Cu4Sn2S2Te3Se (space group P1); DFT-LDA (remark: doubtful: it includes the strain energy of another functional's geometry); energy of mixing from Cu2SnSSe2 and Cu2SnSTe2 in the Cmc21 structure 4.718 meV/atom